Computed values

crystal; space group; system; functional; remark; result
trigonal GaAl5P6; No. 156; point defect V_Al[0] (site 3 of 5), 36-atom cell; GGA-PBEsol; doubtful: the moment doesn't fit the electron count, so bands are partly filled on this k-mesh; "net spin magnetization integrated over the cell 0.847 μ_B; maximum local spin moment 0.206 μ_B"
tetragonal ordered W0.5Mo0.5O3; No. 103; vanadium-for-Mo substitution, 1 in 4; r²SCAN; doubtful; net spin magnetization integrated over the cell 1 μ_B
monoclinic NaOH; P21/m; F substituting for O, under +0.75% of biaxial strain in the (010) plane, 25% F; revPBE; -; "net spin magnetization integrated over the cell 1 μ_B; maximum local spin moment 0.575 μ_B"
orthorhombic ordered Mg0.25Cd0.5Zn0.25O; No. 38; point defect V_Mg[0], 32-atom cell; LDA; -; "net spin magnetization integrated over the cell 1.927 μ_B; maximum local spin moment 0.437 μ_B"
rock-salt CaTe; Fm-3m; neutral Cu interstitial, 32-atom cell; PW91; doubtful; "net spin magnetization integrated over the cell 0.000 μ_B; maximum local spin moment 0.000 μ_B"
cotunnite-type SnCl2; Pnma; Ga substituting for Sn, 1 in 8; rev-vdW-DF2; -; "net spin magnetization integrated over the cell 0.999 μ_B; maximum local spin moment 0.380 μ_B"
monoclinic K2SnAs2; No. 15; point defect Bi_Sn, 1 in 6; r²SCAN; -; "net spin magnetization integrated over the cell 1 μ_B; maximum local spin moment 0.105 μ_B"
orthorhombic Zn6S3SeTe2; No. 25; point defect H_i[0], 24-atom cell; GGA-PBEsol; doubtful: the moment doesn't fit the electron count, so bands are partly filled on this k-mesh; "net spin magnetization integrated over the cell 0.875 μ_B; maximum local spin moment 0.156 μ_B"
cubic NiCu2; No. 225; point defect Mn_Ni, 1 in 8; GGA-PBEsol; doubtful: the moment doesn't fit the electron count, so bands are partly filled on this k-mesh; "net spin magnetization integrated over the cell 3.904 μ_B; maximum local spin moment 3.599 μ_B"
zinc-blende Si0.5Ge0.5; -; point defect In_Si, 1 in 27; mBJ; doubtful; "net spin magnetization integrated over the cell 0.250 μ_B; maximum local spin moment 0.027 μ_B"
K3TaNb2O9; Cm; N substituting for O (site 6 of 6), 5.56% N; GGA-PBEsol; -; "net spin magnetization integrated over the cell 1.003 μ_B; maximum local spin moment 0.416 μ_B"
monoclinic InGa2Al3N6; No. 6; point defect V_Al[0] (site 2 of 3), 24-atom cell; r2SCAN+D3(BJ)-ATM; -; "net spin magnetization integrated over the cell 3 μ_B; maximum local spin moment 0.592 μ_B"